ZB GaAs, vacancy–nitrogen defect pair (Vac_As–N_As), ground-state configuration in each charge state by HSE06 => CTL (+1/-1) referenced to the valence band edge, cell volume changed hydrostatically by -1.5% 0.718 eV, CTL (+1/-1) referenced to the valence band edge, cell volume changed hydrostatically by +1.5% 0.834 eV, thermodynamic transition level +1/-1 above the valence band edge for -2% biaxial strain on (001), in the most stable defect orientation 0.494 eV, thermodynamic transition level +1/-1 above the valence band edge for +2% biaxial strain on (001), in the most stable defect orientation 0.705 eV, (+1/-1) charge transition level above the VBM at -1% strain under uniaxial stress along [110], most favorable defect orientation 0.700 eV, (+1/-1) charge transition level above the VBM at +1% strain under uniaxial stress along [110], most favorable defect orientation 0.766 eV
substitutional Ni on the Rh site at the Σ3 (111)[1-10] symmetric tilt grain boundary of CsCl-type RhAl, areal solute density 1/0.61 nm⁻² by RPBE (remark: not checked against measurements; the fracture surfaces are metastable) => solute-induced change in the work of separation per solute atom in the Rice-Wang model, lowest-energy site on either fracture surface (negative = embrittling) -0.51 eV